Calculated properties

3R-niobium diselenide, substitutional tantalum on the niobium site, dopant: Ta, 14.3%
functional: PBEsol+DMFT
maximum PM-phase persistent d-shell moment: 0.275 Bohr magnetons
largest instantaneous d-shell magnetic moment: 1.713 Bohr magnetons

monoclinic Y4Co4InGa (C2, no. 5)
functional: PBEsol+DMFT
maximum PM-phase persistent d-shell moment: 0.268 Bohr magnetons
largest instantaneous d-shell magnetic moment: 1.461 Bohr magnetons
quasi-particle mass in units of the bare band mass: 1.364

trigonal FeCoNi2 (P-3m1, no. 164), (11-20)-oriented surface, 6.2-Å-thick slab
functional: PBEsol+DMFT
maximum PM-phase persistent d-shell moment: 2.765 Bohr magnetons
largest instantaneous d-shell magnetic moment: 2.905 Bohr magnetons

monoclinic Ba3V4O13 (C2/c, no. 15), substitutional bromine on the oxygen site (site 1 of 7), 1 of 26 replaced
functional: PBEsol+DMFT
maximum PM-phase persistent d-shell moment: 0.467 Bohr magnetons
largest instantaneous d-shell magnetic moment: 1.551 Bohr magnetons

monoclinic Hf2Nb2S7Te (Cm, no. 8), substitutional arsenic on the sulfur site (site 2 of 7), 1 of 14 replaced
functional: PBEsol+DMFT
maximum PM-phase persistent d-shell moment: 0.285 Bohr magnetons
largest instantaneous d-shell magnetic moment: 1.700 Bohr magnetons

monoclinic SrRuPb2O6 (P21/c, no. 14)
functional: PBEsol+DMFT
maximum PM-phase persistent d-shell moment: 1.430 Bohr magnetons
largest instantaneous d-shell magnetic moment: 2.095 Bohr magnetons

full-Heusler Co2FeAl, substitutional gold on the aluminum site, 1 of 8 replaced
functional: PBEsol+DMFT
maximum PM-phase persistent d-shell moment: 2.597 Bohr magnetons
largest instantaneous d-shell magnetic moment: 2.799 Bohr magnetons

orthorhombic LaMn2SiN (Cmcm, no. 63), substitutional iron on the manganese site, 1 of 12 replaced
functional: PBEsol+DMFT
remark: not the ground state
maximum PM-phase persistent d-shell moment: 1.816 Bohr magnetons
largest instantaneous d-shell magnetic moment: 2.613 Bohr magnetons

VPd3 (Pm-3m)
functional: PBEsol+DMFT
maximum PM-phase persistent d-shell moment: 1.637 Bohr magnetons
largest instantaneous d-shell magnetic moment: 2.389 Bohr magnetons

tetragonal LaRhPF (P4/nmm, no. 129), (100)-oriented surface, 9.7-Å-thick slab
functional: PBEsol+DMFT
maximum PM-phase persistent d-shell moment: 0.043 Bohr magnetons
largest instantaneous d-shell magnetic moment: 1.212 Bohr magnetons
quasi-particle mass in units of the bare band mass: 1.046

monoclinic Cs2RbCr3Se6 (Cm, no. 8)
functional: PBEsol+DMFT
maximum PM-phase persistent d-shell moment: 3.283 Bohr magnetons
largest instantaneous d-shell magnetic moment: 3.473 Bohr magnetons

Cr4GeSe8 (F-43m)
functional: PBEsol+DMFT
maximum PM-phase persistent d-shell moment: 3.065 Bohr magnetons
largest instantaneous d-shell magnetic moment: 3.318 Bohr magnetons

tetragonal Hf2FeIr2CuGa2 (P-4m2, no. 115), neutral iron-site vacancy, 32-site supercell
functional: PBEsol+DMFT
maximum PM-phase persistent d-shell moment: 0.783 Bohr magnetons
largest instantaneous d-shell magnetic moment: 1.856 Bohr magnetons

triclinic Y3MnAlPS6 (P1, no. 1), middle pair
functional: PBEsol+DMFT
remark: not the ground state
maximum PM-phase persistent d-shell moment: 4.095 Bohr magnetons
largest instantaneous d-shell magnetic moment: 4.204 Bohr magnetons

tetragonal RhCo8 (I4/mmm, no. 139)
functional: PBEsol+DMFT
maximum PM-phase persistent d-shell moment: 0.702 Bohr magnetons
largest instantaneous d-shell magnetic moment: 1.614 Bohr magnetons
quasi-particle mass in units of the bare band mass: 2.079

gamma2-Mn5Al8 (R3m, no. 160), substitutional iridium on the aluminum site (next to 9 Al and 3 Mn), 1 of 16 replaced
functional: PBEsol+DMFT
maximum PM-phase persistent d-shell moment: 2.900 Bohr magnetons
largest instantaneous d-shell magnetic moment: 3.215 Bohr magnetons